UVC₂ (Pnma), neutral missing U atom (Va_U), supercell of 32 atoms / OFR2 (remark: doubtful: the average over energy may be far from the value at the Fermi level itself, and can even change the other way) / N(E) within ~0.4 eV of E_F 0.911 states/eV per atom
HfMnIr₂(110) surface (Fm-3m), thickness t = 8.9 Å / r²SCAN+rVV10 / net magnetic moment μ 1.11 Bohr magnetons per atom
Sc₄RuAg₃(110) surface (P4/mmm), thickness t = 9.2 Å / r2SCAN meta-GGA / workfunction 3.67 eV
Fr₂TaCl₆ (Fm-3m), Br atom occupying a Cl lattice site (Br_Cl), sublattice concentration 1/24 / r2SCAN meta-GGA / ΔE_sub 0.44 eV
Ti3InS6 (P-3m1) / r²SCAN+rVV10 / N(E) within ~0.4 eV of E_F 0.386 states/eV per atom
ordered Cd₀.₅Zn₀.₅S(010) surface (Pna2₁), thickness t = 11.9 Å / WC / calculated smallest valence-to-conduction band gap at the same k-point 1.916 eV
In5AlN5As (P1), Ga substituting for In (site 3 of 5), 1 in 10 / r²SCAN+D3(BJ) / ΔE_sub -0.04 eV
MgGa₂GeN₄ (I-42m), S atom occupying a N lattice site (S_N), doped with 25% sulfur / HSE06 hybrid DFT (remark: doubtful: the cells may differ in a second way, such as a distortion that only some of them made, so their differences needn't come from the stated change) / calculated width of the largest electronic gap close to E_F 1.517 eV
RbK2NbO4 (I-42m), (100) surface, 14.8 Å film / HISS / ionization energy 6.68 eV
Ca₄AuZn (P4/mmm) / MACE-MPA-0 (machine-learned potential) / incompressibility 26 GPa
MnP-type ZrTe (Pnma), (110) surface, 10.0 Å film / r²SCAN+D3(BJ)-ATM+SOC / N(E) within ~0.2 eV of E_F 0.676 states/eV per atom
Mg12PdIn3 (P4/mmm), Ca substituting for Mg (site 1 of 5), 8.33% Ca / LAK / N(E) within ~0.4 eV of E_F 0.392 states/eV per atom
wurtzite-stannite Cu₂ZnGeS₄, Cd atom occupying a Cu lattice site (Cd_Cu), sublattice concentration 1/8 / DFT (PBEsol) / ΔE_sub 0.73 eV
YSiO (R-3m), Sb substituting for Si, 1 in 14 / r2SCAN meta-GGA / ΔE_sub 1.15 eV
MgPb₄Se₅ (C2/m), neutral missing Se atom (v_Se) (site 3 of 3), supercell of 30 atoms / DFT (PBEsol) / calculated electronic gap between occupied and empty levels 0.247 eV
ordered Ga₀.₈₇₅Al₀.₁₂₅P₀.₅As₀.₅ (R3m), neutral missing As atom (v_As) (site 3 of 4), supercell of 48 atoms / BLYP / calculated electronic gap between occupied and empty levels 0.000 eV